With HSE06@PBE, we obtain for the point defect $\mathrm{C_{N}}$ (site 1 of 8) in Ge$_3$Si$_3$N$_8$ [Pm] (doped with 6.25% carbon) a calculated electronic gap between occupied and empty levels of 1.833 eV, a total spin moment per cell of 1 μ_B and a maximum local spin moment of 0.233 μ_B.